compound  symmetry  case  method  remark  result
α-cristobalite SiO2(101) surface with 4.9 single silanol groups/nm²  -  reaction O-H* + Al(OMe)3 → O-Al(OMe)2* + MeOH (first ligand exchange), in-plane supercell area of 1.63 nm²  HSE06-D3(BJ)//r2SCAN+rVV10  not checked against measurements  pre-reaction adsorption energy (negative = energetically favorable) -1.93 eV; energy of the separated products relative to the separated reactants -1.60 eV; reaction energy at the best site found, after byproduct desorption and relative to the separated reactants -1.75 eV; energy of the adsorbed products relative to the separated reactants, prior to desorption -2.67 eV; E_des of the gas-phase product 1.07 eV
monoclinic HfO2  P21/c  Nb on Hf's site next to a vacancy of Hf, in its lowest form at each charge  HSE06  not checked against measurements  relaxation volume for q = -3, EF at the VBM 4.1 Å^3; trace of the relaxation volume tensor for q = -3, EF at the CBM 3.9 Å^3; dΔE_f/dε for (001) in-plane biaxial strain (positive in tension), q = -3, εF = 0 at the VBM -180 meV/%; formation energy strain slope, uniaxial tension ∥ [100], q = -3, EF − E_VBM = 0 -149 meV/%
Si3H8* dissociating to SiH3SiH2SiH2* + H* on Ni/Si-terminated NiSi(111) at 0.6 iPr-dad/nm²  -  1.54 nm² cell, iPr-dad: 1,4-diisopropyl-1,4-diazabutadiene  rev-vdW-DF2  this method missed its lab check on clean surfaces' barriers; getting through the layer probably has a higher barrier; no saddle, as the path falls straight to the products; the top lies below the separated reactants or products  maximum energy along the proposed path relative to the separately adsorbed products 1.22 eV; energy of the highest point on the proposed path relative to the gas-phase reactant -0.70 eV
vapor-phase conversion of TaH3F2 and AlH3 into TaH4F and AlH2F by exchange of ligands  -  -  ωB97X-D3(BJ)  -  Ta–F interatomic distance for the bond that reacts in the first reactant 1.86 Å; MBO(Ta–F) for the reacting bond in the first reactant 1.06; first reactant's Hirshfeld charge on tantalum 0.73 e; Al–H interatomic distance for the bond undergoing reaction in the second reactant 1.59 Å; Al-H Mayer BO (reacting bond, reactant 2) 0.95; aluminum partial charge in reactant 2 (Hirshfeld scheme) 0.49 e